According to DFT-r2SCAN, a Zn atom (neighbours O at 1.87, 1.91, 2.07, 2.15 and 2.46 Å; nearest metal Ga at 2.72 Å; 2.26 Å from the defect) at interstitial H (charge +1; as a hydroxyl; nearest metals Zn at 2.3 Å, Zn at 2.3 Å, Zn at 2.5 Å, Zn at 2.6 Å and Zn at 2.6 Å) in amorphous Ga-Zn oxide (Ga:Zn = 1:5) (remark: not checked against measurements; a learned potential made the glass; without the cell's charged background, about 0.2 eV higher per unit of positive charge; with the core hole its sign may differ) has a Zn 1s XPS binding energy shift (initial-state approximation) referenced to the mean of all Zn sites in the defect-free film of 0.05 eV and an initial-state zinc 1s core-electron binding energy minus that of the same atom without the defect of 0.44 eV.
At the DFT-r2SCAN level, a Zn atom (bonded to 4 O; 2.49 Å from the defect) at an O vacancy holding two H (charge 0; as two H on metals; the missing O was bonded to 2 Ga and 1 Zn; nearest metals Ga at 1.7 Å, Ga at 1.9 Å, Zn at 2.0 Å, Zn at 3.0 Å and Ga at 3.1 Å) in non-crystalline Ga-Zn oxide of metal composition Ga:Zn = 2:1 (remark: not checked against measurements; a learned potential made the glass; with the core hole its sign may differ) shows a Zn 1s XPS binding energy shift (initial-state approximation) referenced to the mean of all Zn sites in the defect-free film of 0.20 eV and an initial-state zinc 1s core-electron binding energy minus that of the same atom without the defect of -0.05 eV.
According to DFT-r2SCAN, a Zn atom (bonded to 4 O; 3.27 Å from the defect) at an O vacancy holding one H (charge +1; as H on metal; the missing O was bonded to 3 In; nearest metals In at 1.9 Å, In at 2.3 Å, In at 2.6 Å, Zn at 3.3 Å and Zn at 3.3 Å) in non-crystalline In-Zn oxide of metal composition In:Zn = 1:1 (remark: not checked against measurements; a learned potential made the glass; includes a lasting rearrangement of the glass; without the cell's charged background, about 0.2 eV higher per unit of positive charge; with the core hole its sign may differ) has a Zn 1s XPS binding energy shift (initial-state approximation) referenced to the mean of all Zn sites in the defect-free film of -0.01 eV and an initial-state zinc 1s core-electron binding energy minus that of the same atom without the defect of -0.07 eV.
According to DFT-r2SCAN, a Zn atom (bonded to 4 O; 3.65 Å from the defect) at an O vacancy (charge +2; the missing O was bonded to 3 Ga; nearest metals Ga at 1.9 Å, Ga at 2.1 Å, Ga at 2.4 Å, Ga at 3.3 Å and Ga at 3.3 Å) in amorphous 1:3:2 indium-gallium-zinc oxide (remark: not checked against measurements; a learned potential made the glass; includes a lasting rearrangement of the glass; without the cell's charged background, about 0.2 eV higher per unit of positive charge; with the core hole its sign may differ) has a Zn 1s XPS binding energy shift (initial-state approximation) referenced to the mean of all Zn sites in the defect-free film of -0.37 eV and an initial-state zinc 1s core-electron binding energy minus that of the same atom without the defect of 0.05 eV.
According to DFT-r2SCAN, a Zn atom (bonded to 4 O; 3.70 Å from the defect) at an O vacancy (charge 0; the missing O was bonded to 2 Ga and 1 Zn; nearest metals Zn at 1.5 Å, Ga at 1.6 Å, Ga at 2.5 Å, Zn at 3.0 Å and Ga at 3.3 Å) in non-crystalline Ga-Zn oxide of metal composition Ga:Zn = 1:1 (remark: not checked against measurements; a learned potential made the glass; with the core hole its sign may differ) has a Zn 1s XPS binding energy shift (initial-state approximation) referenced to the mean of all Zn sites in the defect-free film of -0.32 eV and an initial-state zinc 1s core-electron binding energy minus that of the same atom without the defect of -0.26 eV.
According to DFT-r2SCAN, a Zn atom (with a share of the trapped electrons; neighbours O at 1.99, 2.00 and 2.02 Å; nearest metal Zn at 2.48 Å; 1.78 Å from the defect) at an O vacancy (charge 0; the missing O was bonded to 4 Zn; nearest metals Zn at 1.6 Å, Zn at 1.7 Å, Zn at 1.8 Å, Zn at 2.4 Å and Zn at 3.4 Å) in non-crystalline In-Zn oxide of metal composition In:Zn = 1:2 (remark: not checked against measurements; a learned potential made the glass; with the core hole its sign may differ) has a Zn 1s XPS binding energy shift (initial-state approximation) referenced to the mean of all Zn sites in the defect-free film of 0.67 eV and an initial-state zinc 1s core-electron binding energy minus that of the same atom without the defect of 0.76 eV.
According to DFT-r2SCAN, a Zn atom (bonded to 3 O; to 4 O without the defect; 3.05 Å from the defect) at interstitial H (charge -1; as a hydroxyl; nearest metals Zn at 2.4 Å, Zn at 2.4 Å, Zn at 2.4 Å, Zn at 2.6 Å and Zn at 2.7 Å) in non-crystalline In-Zn oxide of metal composition In:Zn = 1:5 (remark: not checked against measurements; a learned potential made the glass; metals trap two of the electrons, and in HSE06 such forms are almost never as stable as charge +1; includes a lasting rearrangement of the glass; without the cell's charged background, about 0.2 eV higher per unit of positive charge; with the core hole its sign may differ) has a Zn 1s XPS binding energy shift (initial-state approximation) referenced to the mean of all Zn sites in the defect-free film of 0.77 eV and an initial-state zinc 1s core-electron binding energy minus that of the same atom without the defect of 0.68 eV.
According to DFT-r2SCAN, a Zn atom (bonded to 5 O; 3.48 Å from the defect) at an O vacancy (charge +2; the missing O was bonded to 2 In and 2 Zn; nearest metals Zn at 2.1 Å, In at 2.2 Å, In at 2.3 Å, Zn at 2.4 Å and Zn at 3.2 Å) in amorphous In-Ga-Zn oxide (In:Ga:Zn = 5:1:6) (remark: not checked against measurements; a learned potential made the glass; without the cell's charged background, about 0.2 eV higher per unit of positive charge; with the core hole its sign may differ) has a Zn 1s XPS binding energy shift (initial-state approximation) referenced to the mean of all Zn sites in the defect-free film of 0.16 eV and an initial-state zinc 1s core-electron binding energy minus that of the same atom without the defect of 0.01 eV.
According to DFT-r2SCAN, a Zn atom (bonded to 5 O; to 6 O without the defect; 3.46 Å from the defect) at an O vacancy with one H 2.4 Å away (charge -1; as H on metal; the missing O was bonded to 2 In, 1 Ga and 1 Zn; the metals nearest to the vacant site are In at 1.7 Å, Ga at 1.9 Å, Zn at 2.3 Å, In at 2.6 Å and Zn at 3.4 Å) in amorphous 1:3:6 indium-gallium-zinc oxide (remark: not checked against measurements; a learned potential made the glass; it may ionize in a larger cell; metals trap two of the electrons, and in HSE06 such forms are almost never as stable as charge +1; without the cell's charged background, about 0.2 eV higher per unit of positive charge; with the core hole its sign may differ) has a Zn 1s XPS binding energy shift (initial-state approximation) referenced to the mean of all Zn sites in the defect-free film of -0.08 eV and an initial-state zinc 1s core-electron binding energy minus that of the same atom without the defect of 0.13 eV.
According to DFT-r2SCAN, a Zn atom (bonded to 4 O; 3.88 Å from the defect) at interstitial H (charge +1; as a hydroxyl; nearest metals Zn at 2.4 Å, Ga at 2.4 Å, Zn at 2.6 Å, In at 2.7 Å and Ga at 2.8 Å) in amorphous In-Ga-Zn oxide (In:Ga:Zn = 1:1:4) (remark: not checked against measurements; a learned potential made the glass; includes a lasting rearrangement of the glass; without the cell's charged background, about 0.2 eV higher per unit of positive charge; with the core hole its sign may differ) has a Zn 1s XPS binding energy shift (initial-state approximation) referenced to the mean of all Zn sites in the defect-free film of 0.08 eV and an initial-state zinc 1s core-electron binding energy minus that of the same atom without the defect of 0.03 eV.
According to DFT-r2SCAN, a Zn atom (bonded to 4 O; 2.86 Å from the defect) at an O vacancy (charge +2; the missing O was bonded to 1 Ga and 3 Zn; nearest metals Zn at 2.1 Å, Ga at 2.3 Å, Zn at 2.5 Å, Zn at 2.7 Å and Zn at 2.9 Å) in amorphous Ga-Zn oxide (Ga:Zn = 1:2) (remark: not checked against measurements; a learned potential made the glass; includes a lasting rearrangement of the glass; without the cell's charged background, about 0.2 eV higher per unit of positive charge; with the core hole its sign may differ) has a Zn 1s XPS binding energy shift (initial-state approximation) referenced to the mean of all Zn sites in the defect-free film of 0.57 eV and an initial-state zinc 1s core-electron binding energy minus that of the same atom without the defect of 0.21 eV.
According to DFT-r2SCAN, a Zn atom (bonded to 4 O; 4.00 Å from the defect) at an O vacancy holding one H (charge -1; as H on metal; the missing O was bonded to 2 In and 1 Ga; nearest metals Zn at 1.6 Å, Ga at 1.7 Å, In at 2.3 Å, In at 2.5 Å and In at 3.7 Å) in amorphous 1:2:1 indium-gallium-zinc oxide (remark: not checked against measurements; a learned potential made the glass; metals trap two of the electrons, and in HSE06 such forms are almost never as stable as charge +1; without the cell's charged background, about 0.2 eV higher per unit of positive charge; with the core hole its sign may differ) has a Zn 1s XPS binding energy shift (initial-state approximation) referenced to the mean of all Zn sites in the defect-free film of -0.03 eV and an initial-state zinc 1s core-electron binding energy minus that of the same atom without the defect of -0.26 eV.
At the DFT-r2SCAN level, a Zn atom (bonded to 5 O; to 4 O without the defect; 3.82 Å from the defect) at an O vacancy holding one H (charge -1; as H on metal; the missing O was bonded to 2 In and 2 Zn; nearest metals Zn at 1.8 Å, Zn at 2.0 Å, In at 2.1 Å, In at 2.6 Å and Zn at 3.8 Å) in amorphous InGaZnO4 (remark: not checked against measurements; a learned potential made the glass; it may ionize in a larger cell; metals trap two of the electrons, and in HSE06 such forms are almost never as stable as charge +1; without the cell's charged background, about 0.2 eV higher per unit of positive charge; with the core hole its sign may differ) shows a Zn 1s XPS binding energy shift (initial-state approximation) referenced to the mean of all Zn sites in the defect-free film of -0.15 eV and an initial-state zinc 1s core-electron binding energy minus that of the same atom without the defect of -0.08 eV.
According to DFT-r2SCAN, a Zn atom (bonded to 5 O; 2.44 Å from the defect) at interstitial H (charge -1; as a hydroxyl; nearest metals Zn at 2.4 Å, Ga at 2.4 Å, Zn at 2.4 Å, Zn at 2.7 Å and Ga at 3.1 Å) in amorphous 2:1:3 indium-gallium-zinc oxide (remark: not checked against measurements; a learned potential made the glass; it may ionize in a larger cell; metals trap two of the electrons, and in HSE06 such forms are almost never as stable as charge +1; without the cell's charged background, about 0.2 eV higher per unit of positive charge; with the core hole its sign may differ) has a Zn 1s XPS binding energy shift (initial-state approximation) referenced to the mean of all Zn sites in the defect-free film of -0.02 eV and an initial-state zinc 1s core-electron binding energy minus that of the same atom without the defect of 0.22 eV.